Simulation summary

TaW<sub>7</sub> (#123)
functional: EAM (force field)
frequency of the lowest Γ-point optical mode (negative values denote imaginary frequencies): 125.2 cm-1

ordered InP<sub>0.4</sub>As<sub>0.6</sub> (#119)
functional: vdW-DF2
frequency of the lowest Γ-point optical mode (negative values denote imaginary frequencies): 42.19 cm-1

Sc<sub>2</sub>AlN<sub>3</sub> (#139), at 4.5 GPa
functional: r2SCAN
frequency of the lowest Γ-point optical mode (negative values denote imaginary frequencies): 95.74 cm-1

ordered Sr<sub>3</sub>Si<sub>0.5</sub>Ge<sub>0.5</sub>O (#44), at 2 GPa
functional: PBEsol
frequency of the lowest Γ-point optical mode (negative values denote imaginary frequencies): 13.54 cm-1

Cd<sub>2</sub>ZnSeTe<sub>2</sub> (#8)
functional: r2SCAN
frequency of the lowest Γ-point optical mode (negative values denote imaginary frequencies): 40.01 cm-1
average κ<sub>L</sub> at 300 K: 4.925 W m-1 K-1
average lattice thermal conductivity of the isotopically pure crystal at 300 K: 5.004 W m-1 K-1

AuBr<sub>3</sub> (#2), at 1.5 GPa
functional: r2SCAN+D3(BJ)
frequency of the lowest Γ-point optical mode (negative values denote imaginary frequencies): 40.98 cm-1

RbCd4P2As (R-3m), +0.5% biaxial strain in the (0001) plane
functional: r2SCAN
frequency of the lowest Γ-point optical mode (negative values denote imaginary frequencies): 36.58 cm-1

AsNS<sub>2</sub>F<sub>6</sub> (#12), at 1.5 GPa
functional: PET-OMat-S+D3(BJ) (machine-learned potential)
frequency of the lowest Γ-point optical mode (negative values denote imaginary frequencies): 63.87 cm-1

Zn<sub>6</sub>SSe<sub>4</sub>Te (#156)
functional: PET-MAD-S 1.6 (machine-learned potential)
frequency of the lowest Γ-point optical mode (negative values denote imaginary frequencies): 32.41 cm-1
average κ<sub>L</sub> at 300 K: 11.53 W m-1 K-1
lattice thermal conductivity perpendicular to the c axis at 300 K: 12.48 W m-1 K-1
c-axis component of the lattice thermal conductivity tensor at 300 K: 9.623 W m-1 K-1
average lattice thermal conductivity of the isotopically pure crystal at 300 K: 12.01 W m-1 K-1

AlB<sub>2</sub> (#191), +1% uniaxial strain along [0001]
functional: HSE06
frequency of the lowest Γ-point optical mode (negative values denote imaginary frequencies): 290.6 cm-1

FeSi<sub>2</sub> (#123), +2% uniaxial strain along [001]
functional: r2SCAN
frequency of the lowest Γ-point optical mode (negative values denote imaginary frequencies): 237.5 cm-1

tetragonal SrHfO<sub>3</sub>, +1.5% biaxial strain in the (110) plane, other dimensions held
functional: PBEsol
frequency of the lowest Γ-point optical mode (negative values denote imaginary frequencies): -73.44 cm-1
average high-frequency dielectric constant: 4.481
direction-averaged n(0): 2.117